Calculated properties

## 4H-silicon carbide (P6_3mc), pair made of C on the Si site and a P dopant on a Si site (C_{Si}–P_{Si}), 4H polytype, charge 0, spin 1/2, on the quasi-cubic site of Si and the quasi-cubic site of Si, about C1 symmetry, nucleus: C with 3 C at 1.56 to 1.57 Å, part of the defect and with the most spin
PBEsol on HSE06 geometries results
remark: this charge is never the stable one
¹³C Fermi contact term a: 81.6 MHz
¹³C anisotropic hyperfine parameter b (A∥ = a + 2b): 47.2 MHz
spin density integrated over the atom's Voronoi cell: 0.440 electrons